Computed values

Q: What does BEEF-vdW give for a neutral Pd vacancy in ScPtPd2 in P4/mmm (32-atom cell)?
A: The density of states within about 0.4 eV of the Fermi level is 0.613 states/eV per atom.

Task: estimate the DFT-PBEsol result for a Zr<sub>4</sub>NiAg(101) slab in P4/mcc, #124 (6.2 Å film).
Answer: density of states within about 0.2 eV of the Fermi level 1.325 states/eV per atom

Task: estimate the r2SCAN+D3(BJ)-ATM result for the (11-20) surface of VGe2 in P6222 (6.3 Å film).
Answer: work function 4.21 eV

Q: What does DFT (r2SCAN) give for a PtPd<sub>2</sub>Te<sub>3</sub>Se<sub>3</sub>(11-20) slab in P3m1, #156 (3.9 Å film)?
A: The calculated band gap is 0.00 eV.

Task: estimate the DFT (r2SCAN) result for Zr<sub>2</sub>Ni<sub>2</sub>GaSb in I-42d, #122.
Answer: lattice constant a 6.004 Å, lattice constant c 11.99 Å, density 7.553 g/cm³, mean distance to the nearest neighbour 2.564 Å and shortest distance between two atoms 2.547 Å

Q: What does DFT (r2SCAN) give for Zn at the Ga position (ZnGa) (4-fold site) in Sr<sub>2</sub>Au<sub>4</sub>Ga<sub>3</sub>Ge in C222, #21 (1 in 9)?
A: The density of states within about 0.4 eV of the Fermi level is 0.388 states/eV per atom.

Task: estimate the r2SCAN+D3(BJ)-ATM result for Bi at the Cd position (BiCd) (site 5 of 7) in Cd<sub>7</sub>Se<sub>6</sub>Te in R3m, #160 (1 in 21) (remark: doubtful: it includes the strain energy of another functional's geometry).
Answer: substitution energy 2.24 eV

Q: What does DFT-PBEsol give for a neutral C vacancy defect (VC) (site 1 of 2) in Ge<sub>2</sub>Si<sub>3</sub>C<sub>3</sub> in Amm2, #38 (32-atom cell)?
A: The density of states within about 0.4 eV of the Fermi level is 0.112 states/eV per atom.

Q: What does r2SCAN+D3(BJ)+SOC give for a MgZrPtPd(110) slab in F-43m, #216 (11.4 Å film) (remark: doubtful)?
A: The density of states within about 0.2 eV of the Fermi level is 0.596 states/eV per atom.

Task: estimate the DFT (r2SCAN) result for a SrVZnF<sub>6</sub>(11-20) slab in P312, #149 (5.4 Å film).
Answer: largest spin moment on one atom 2.301 μB

Q: What does PET-OMat-S (machine-learned potential) give for Sb substituting for Te (site 2 of 2) in Ba4SeTe3 in Pmmm (1 in 12)?
A: The substitution energy is 2.16 eV.

Task: estimate the MACE-MPA-0 (machine-learned potential) result for ordered Mg<sub>0.2</sub>Hg<sub>0.4</sub>Zn<sub>0.4</sub>Se in I-4m2, #119.
Answer: lowest optical phonon at the zone centre (negative if imaginary) 21.99 cm⁻¹

Q: What does hybrid DFT (HSE06) give for a ZrSSe(010) slab in Pnma, #62 (5.8 Å film)?
A: The surface energy is 0.89 J/m2.

Q: What does hybrid DFT (HSE06) give for Sn at the As position (SnAs) (5-fold site) in La<sub>2</sub>Pd<sub>4</sub>As<sub>3</sub>Te in C222, #21 (1 in 9)?
A: The substitution energy is 0.39 eV.

Q: What does DFT (r2SCAN) give for a (001) film of NbV<sub>2</sub>Ga<sub>2</sub> (about 10 Å thick ({110} on the underlying tetragonal axes), with W for the outermost V)?
A: The work function is 4.55 eV.

Task: estimate the GW (G0W0 from PBE) result for a NaSrBi(10-10) slab in P-62m, #189 (14.4 Å film).
Answer: calculated smallest direct gap 0.726 eV